Simulation summary

orthorhombic Ag3PO4 in No. 31 was studied in r²SCAN, where its average volume of silver atoms by Bader partitioning equals 18.3 Å^3, its average volume of phosphorus atoms by Bader partitioning equals 2.9 Å^3 and its average volume of oxygen atoms by Bader partitioning equals 13.2 Å^3.
Within r²SCAN, trigonal Ba3CaPt2O9 in No. 164 is found to have an average volume of barium atoms by Bader partitioning of 22.1 Å^3, an average volume of calcium atoms by Bader partitioning of 10.5 Å^3, an average volume of platinum atoms by Bader partitioning of 11.4 Å^3 and an average volume of oxygen atoms by Bader partitioning of 12.5 Å^3.
hexagonal YNi6P4 in No. 187 was studied in r²SCAN, where its average volume of yttrium atoms by Bader partitioning equals 13.2 Å^3, its average volume of nickel atoms by Bader partitioning equals 10.5 Å^3 and its average volume of phosphorus atoms by Bader partitioning equals 14.5 Å^3.
Within r2SCAN+rVV10, rhombohedral Cu3TiTe3Se in No. 160 is found to have an average volume of copper atoms by Bader partitioning of 15.8 Å^3, an average volume of titanium atoms by Bader partitioning of 10.8 Å^3, an average volume of tellurium atoms by Bader partitioning of 35.4 Å^3 and an average volume of selenium atoms by Bader partitioning of 29.6 Å^3.
Within r²SCAN, tetragonal Zr4Zn3In in No. 123 is found to have an average volume of zirconium atoms by Bader partitioning of 17.3 Å^3, an average volume of zinc atoms by Bader partitioning of 19.7 Å^3 and an average volume of indium atoms by Bader partitioning of 25.6 Å^3.
triclinic Ni7PtSi8 in No. 2 was studied in r²SCAN, where its average volume of nickel atoms by Bader partitioning equals 12.0 Å^3, its average volume of platinum atoms by Bader partitioning equals 20.0 Å^3 and its average volume of silicon atoms by Bader partitioning equals 11.7 Å^3.
Gd3RhAu2In3 in P-62m was studied in r²SCAN, where its average volume of gadolinium atoms by Bader partitioning equals 18.2 Å^3, its average volume of rhodium atoms by Bader partitioning equals 22.8 Å^3, its average volume of gold atoms by Bader partitioning equals 29.1 Å^3 and its average volume of indium atoms by Bader partitioning equals 22.8 Å^3.
triclinic Pd4AgAu2 in No. 1 was studied in r²SCAN, where its average volume of palladium atoms by Bader partitioning equals 15.5 Å^3, its average volume of silver atoms by Bader partitioning equals 15.1 Å^3 and its average volume of gold atoms by Bader partitioning equals 17.3 Å^3.
Ho3Cu4Si4 in Immm was studied in r²SCAN, where its average volume of holmium atoms by Bader partitioning equals 15.4 Å^3, its average volume of copper atoms by Bader partitioning equals 14.2 Å^3 and its average volume of silicon atoms by Bader partitioning equals 19.5 Å^3.
Within r²SCAN, MgW4Ir5 in P4/mmm is found to have an average volume of magnesium atoms by Bader partitioning of 5.0 Å^3, an average volume of tungsten atoms by Bader partitioning of 13.0 Å^3 and an average volume of iridium atoms by Bader partitioning of 18.4 Å^3.
tetragonal Au2Zn2Bi in No. 139 was studied in r²SCAN, where its average volume of gold atoms by Bader partitioning equals 22.9 Å^3, its average volume of zinc atoms by Bader partitioning equals 13.5 Å^3 and its average volume of bismuth atoms by Bader partitioning equals 24.7 Å^3.
Within r²SCAN, rhombohedral Y3ZrFe8 in No. 160 is found to have an average volume of yttrium atoms by Bader partitioning of 14.9 Å^3, an average volume of zirconium atoms by Bader partitioning of 15.9 Å^3 and an average volume of iron atoms by Bader partitioning of 16.7 Å^3.
Within r²SCAN, Na2Ca3US6 in C2/m is found to have an average volume of sodium atoms by Bader partitioning of 9.1 Å^3, an average volume of calcium atoms by Bader partitioning of 13.4 Å^3, an average volume of uranium atoms by Bader partitioning of 19.8 Å^3 and an average volume of sulfur atoms by Bader partitioning of 32.9 Å^3.
tetragonal CsEu2Cl5 in No. 140 was studied in r2SCAN+rVV10, where its average volume of cesium atoms by Bader partitioning equals 36.1 Å^3, its average volume of europium atoms by Bader partitioning equals 19.5 Å^3 and its average volume of chlorine atoms by Bader partitioning equals 31.2 Å^3.
tetragonal Ba6In2Ga in No. 136 was studied in r²SCAN, where its average volume of barium atoms by Bader partitioning equals 38.2 Å^3, its average volume of indium atoms by Bader partitioning equals 65.0 Å^3 and its average volume of gallium atoms by Bader partitioning equals 40.0 Å^3.
tetragonal Rh6In2C in No. 123 was studied in r²SCAN, where its average volume of rhodium atoms by Bader partitioning equals 15.6 Å^3, its average volume of indium atoms by Bader partitioning equals 14.2 Å^3 and its average volume of carbon atoms by Bader partitioning equals 6.9 Å^3.
monoclinic C4H9N7 in No. 11 was studied in r2SCAN+rVV10, where its average volume of carbon atoms by Bader partitioning equals 8.8 Å^3, its average volume of hydrogen atoms by Bader partitioning equals 4.4 Å^3 and its average volume of nitrogen atoms by Bader partitioning equals 14.0 Å^3.
orthorhombic Sr2PbO4 in No. 55 was studied in r²SCAN, where its average volume of strontium atoms by Bader partitioning equals 16.7 Å^3, its average volume of lead atoms by Bader partitioning equals 14.8 Å^3 and its average volume of oxygen atoms by Bader partitioning equals 15.4 Å^3.
hexagonal TbCo3Ga2 in No. 191 was studied in r²SCAN, where its average volume of terbium atoms by Bader partitioning equals 16.4 Å^3, its average volume of cobalt atoms by Bader partitioning equals 14.0 Å^3 and its average volume of gallium atoms by Bader partitioning equals 15.2 Å^3.
CaIr4B4 in P42/nmc was studied in r²SCAN, where its average volume of calcium atoms by Bader partitioning equals 11.3 Å^3, its average volume of iridium atoms by Bader partitioning equals 16.7 Å^3 and its average volume of boron atoms by Bader partitioning equals 7.2 Å^3.
rhombohedral Y4N3 in No. 166 was studied in r2SCAN+rVV10, where its average volume of yttrium atoms by Bader partitioning equals 16.1 Å^3 and its average volume of nitrogen atoms by Bader partitioning equals 16.3 Å^3.
Within r²SCAN, monoclinic NdZnB5O10 in No. 14 is found to have an average volume of neodymium atoms by Bader partitioning of 15.6 Å^3, an average volume of zinc atoms by Bader partitioning of 9.4 Å^3, an average volume of boron atoms by Bader partitioning of 1.3 Å^3 and an average volume of oxygen atoms by Bader partitioning of 12.5 Å^3.
monoclinic C12H22O2 in No. 4 was studied in r2SCAN+rVV10, where its average volume of carbon atoms by Bader partitioning equals 8.7 Å^3, its average volume of hydrogen atoms by Bader partitioning equals 6.5 Å^3 and its average volume of oxygen atoms by Bader partitioning equals 15.3 Å^3.
Within r²SCAN, orthorhombic La2RuZn in No. 38 is found to have an average volume of lanthanum atoms by Bader partitioning of 25.9 Å^3, an average volume of ruthenium atoms by Bader partitioning of 28.8 Å^3 and an average volume of zinc atoms by Bader partitioning of 22.8 Å^3.
tetragonal ordered Ta2.5Nb0.5Rh in No. 115 was studied in r²SCAN, where its average volume of tantalum atoms by Bader partitioning equals 15.8 Å^3, its average volume of niobium atoms by Bader partitioning equals 15.0 Å^3 and its average volume of rhodium atoms by Bader partitioning equals 20.8 Å^3.
orthorhombic LaMg7Ni5 in No. 44 was studied in r²SCAN, where its average volume of lanthanum atoms by Bader partitioning equals 24.1 Å^3, its average volume of magnesium atoms by Bader partitioning equals 8.0 Å^3 and its average volume of nickel atoms by Bader partitioning equals 28.0 Å^3.
tetragonal Sr2Ag4BiSb3 in No. 115 was studied in r2SCAN+rVV10, where its average volume of strontium atoms by Bader partitioning equals 21.1 Å^3, its average volume of silver atoms by Bader partitioning equals 23.3 Å^3, its average volume of bismuth atoms by Bader partitioning equals 31.0 Å^3 and its average volume of antimony atoms by Bader partitioning equals 32.0 Å^3.
monoclinic K3Np2PuS6 in No. 12 was studied in r2SCAN+rVV10, where its average volume of potassium atoms by Bader partitioning equals 20.9 Å^3, its average volume of neptunium atoms by Bader partitioning equals 21.2 Å^3, its average volume of plutonium atoms by Bader partitioning equals 21.0 Å^3 and its average volume of sulfur atoms by Bader partitioning equals 32.7 Å^3.
Within r2SCAN+rVV10, Cs2CuAuBr2Cl4 in I4/mmm is found to have an average volume of cesium atoms by Bader partitioning of 36.3 Å^3, an average volume of copper atoms by Bader partitioning of 12.9 Å^3, an average volume of gold atoms by Bader partitioning of 19.2 Å^3, an average volume of bromine atoms by Bader partitioning of 33.5 Å^3 and an average volume of chlorine atoms by Bader partitioning of 28.4 Å^3.
orthorhombic LaRhSn2 in No. 63 was studied in r²SCAN, where its average volume of lanthanum atoms by Bader partitioning equals 24.2 Å^3, its average volume of rhodium atoms by Bader partitioning equals 22.9 Å^3 and its average volume of tin atoms by Bader partitioning equals 26.3 Å^3.
tetragonal CsCmS4 in No. 125 was studied in r2SCAN+rVV10, where its average volume of cesium atoms by Bader partitioning equals 37.0 Å^3, its ⟨V_Bader⟩(Cm) equals 18.8 Å^3 and its average volume of sulfur atoms by Bader partitioning equals 24.8 Å^3.
tetragonal Mg2NbPt3 in No. 123 was studied in r²SCAN, where its average volume of magnesium atoms by Bader partitioning equals 5.1 Å^3, its average volume of niobium atoms by Bader partitioning equals 13.1 Å^3 and its average volume of platinum atoms by Bader partitioning equals 23.6 Å^3.